DFT results

In3O4 (I41/amd), Zn substituting for In (4-fold site), 1 in 12 / r²SCAN / cell parameter a 6.504 angstrom / c lattice constant 9.205 angstrom / avg. dopant–NN distance (4 neighbors) 2.073 angstrom / volume change per atom -2.659 %
Cd2HgTe3 (010) (Cc), 13.8 Å thick layer / HSE06 / computed minimum direct band gap 1.567 eV
Mg2InGa (P4/mmm), Zn dopant on an In site (ZnIn), dopant: Zn, 25% / HSE06 / DOS near EF (about ±0.4 eV) 0.301 states/eV per atom
Pt5Cu4 (100) (I4/mmm), 16.1 Å thick layer / r²SCAN+SOC (remark: doubtful: it includes the strain energy of another functional's geometry) / E_surf 1.81 J/m²
Nb3WMo2 (001) (Imma), 6.8 Å thick layer / r²SCAN / DOS near EF (about ±0.2 eV) 1.017 states/eV per atom
Ge2ZrF8 (C2/m), nanosheet, layer count 3 / vdW-DF3-opt2 (remark: doubtful) / average electron effective mass 2.87 m₀
TaMo (100) (P4/nmm), 6.4 Å thick layer / HSE12s (remark: doubtful) / DOS near EF (about ±0.2 eV) 0.731 states/eV per atom
half-Heusler ZrRhSb, Hf dopant on a Zr site (HfZr), on 1 of 8 sublattice sites / HSE06 / computed widest band gap in the vicinity of the Fermi level 1.580 eV / computed energy gap between occupied and unoccupied states 1.580 eV
MgCdSi2P4 (I-4) / evGW0@r²SCAN / computed widest band gap in the vicinity of the Fermi level 2.003 eV / computed energy gap between occupied and unoccupied states 2.003 eV
SrB2C2 (100) (P4/mbm), 8.1 Å thick layer / r²SCAN+D3(BJ)-ATM+SOC / valence band maximum below the vacuum level 4.19 eV
Y6MnAs2 (P31m) / PBEsol+DMFT / maximum dynamically screened moment of a d shell in the paramagnetic state 0.882 Bohr magnetons / largest instantaneous d-shell moment m_inst 2.369 Bohr magnetons
ScHfSb (P4/nmm), neutral Sc self-interstitial (Sc_i), 24-atom supercell, referenced to the pure elements / optB86b-vdW (remark: doubtful: it includes the strain energy of another functional's geometry) / ΔEf 2.65 eV
Ta2Ge (Pnma), (100) surface, 6.8 Å film / HSEsol / computed bandgap energy 0.00 eV [experiment: bulk Ta2Ge (phase not stated): band gap 0 eV (a metal, no gap)]
Zr4AuIn3 (P4/mmm), (110) surface, 8.8 Å film / PBEsol / DOS near EF (about ±0.2 eV) 0.972 states/eV per atom
CaMgVO4F (C2/c), Y dopant on a Ca site (Y_Ca), on 1 of 4 sublattice sites / M05 / computed widest band gap in the vicinity of the Fermi level 3.222 eV / computed energy gap between occupied and unoccupied states 2.981 eV / total spin magnetic moment of the cell 1 Bohr magnetons / largest on-site spin moment 0.987 Bohr magnetons
HfZrS2Se2 (P3m1), Cl substituting for S (site 3 of 4), 1 in 12 / mBEEF (remark: doubtful: the moment doesn't fit the electron count, so bands are partly filled on this k-mesh) / total spin magnetic moment of the cell 0.625 Bohr magnetons / largest on-site spin moment 0.148 Bohr magnetons
SrZnO2 (R-3m) / rigid-ion Morse (force field) (remark: doubtful: it relaxed to a cell whose proportions differ from the given one's by over 8%; without LO-TO splitting) / top zone-centre optical mode 792 cm-1
Rb2Cd2OSe2 (C2/m), P dopant on a Se site (PSe), on 1 of 8 sublattice sites / HSE06 / computed widest band gap in the vicinity of the Fermi level 1.049 eV / computed energy gap between occupied and unoccupied states 0.818 eV / total spin magnetic moment of the cell 1 Bohr magnetons / largest on-site spin moment 0.298 Bohr magnetons
MoIr3 (P63/mmc), Ca dopant on an Ir site (CaIr), on 1 of 18 sublattice sites / r²SCAN+SOC (remark: doubtful: it includes the strain energy of another functional's geometry) / substitutional energy 2.69 eV
VWGeSi3 (Amm2) / PBEsol / DOS near EF (about ±0.4 eV) 0.331 states/eV per atom
GaAlNAs (Pmn21) / PBEsol / vt (polycrystal) 3.454 km s⁻¹ / ΘD (elastic) 459.1 K
KNiRhCl6 (P312), neutral Ni self-interstitial (Ni_i), 27-atom supercell, referenced to the pure elements / mBEEF (remark: doubtful: it includes the strain energy of another functional's geometry) / ΔEf 2.21 eV
V2Mo3 (R-3m) / PET-OMAD-S (machine-learned potential) (remark: without LO-TO splitting) / top zone-centre optical mode 267 cm-1
Pd3AgZn (C2/m), neutral Ag-on-Zn antisite, 30-atom cell, from the pure elements / r²SCAN / ΔEf 1.45 eV
wolframite-type InVO4 (001), 9.8 Å thick layer / r²SCAN / CBM depth below vacuum 5.02 eV
PdZrSb2 (P4/nmm) / r²SCAN / ΔHf -0.60 eV atom⁻¹
CaPb2Te3 (P-3m1) / WC / computed widest band gap in the vicinity of the Fermi level 1.073 eV / computed energy gap between occupied and unoccupied states 1.073 eV
Ti3Te2 (I4/mmm), sheet, 3 layers / rVV10 / electron work function 4.25 eV
Sb4AsTe7 (P-3m1), Ge dopant on an As site (GeAs), on 1 of 4 sublattice sites / r²SCAN+D3(BJ) / substitutional energy -0.62 eV
RbCrSe2 (11-20) (P-3m1), 7.6 Å thick layer / rSCAN / largest on-site spin moment 3.277 Bohr magnetons
Ir3Rh2Cu2 (Imm2) / r²SCAN / calculated density 16.11 g/cm^3 / average distance from each atom to its closest neighbor 2.632 angstrom / cell parameter a 2.693 angstrom / b lattice parameter 3.761 angstrom / c lattice constant 18.52 angstrom / mean bond length at the Rh site for 12-fold coordination 2.669 angstrom
RbK2H2F (001) (I4/mmm), 8.4 Å thick layer / LDA / CBM depth below vacuum 1.01 eV